* InGa2Sb3 [Cm]: SevenNet-0 (machine-learned potential) energy per atom referenced to the Cm-ordered phase with 44% unlike pairs 1.372 meV atom⁻¹
* In3As2Sb [Cm]: PBEsol energy per atom referenced to the Cm-ordered phase with 44% unlike pairs 1.190 meV atom⁻¹